## freestanding HfO₂ membrane with (110) faces and 6 cation layers, derived from the tetragonal P42/nmc polymorph, 2 adsorbed HF per face per 26 Å² surface unit cell, indices based on a 3.6 × 3.6 × 5.2 Å unit cell
HSE06 on r2SCAN+rVV10 geometries results
remark: not checked against measurements; it may have no barrier to the lower form; sensitive to the arrangement of H; only metastable
abs. face-to-face vacuum-level offset: 0.00 eV

## freestanding ZrO₂ membrane with (101) faces and 5 cation layers, derived from the tetragonal P42/nmc polymorph, 3 adsorbed HCl per face per 45 Å² surface unit cell, indices based on a 3.6 × 3.6 × 5.2 Å unit cell
LDA on r2SCAN+rVV10 geometries results
remark: not checked against measurements; sensitive to the arrangement of H
abs. face-to-face vacuum-level offset: 0.00 eV

## Pca2_1 Hf₀.₅Zr₀.₅O₂ (010) slab in vacuum (6 cation layers), c as the polar axis, Hf layers alternating with Zr layers, each surface carrying 2 adsorbed NH₃ per 27 Å²
r2SCAN on r2SCAN+rVV10 geometries results
remark: not checked against measurements; sensitive to the arrangement of H
abs. face-to-face vacuum-level offset: 0.00 eV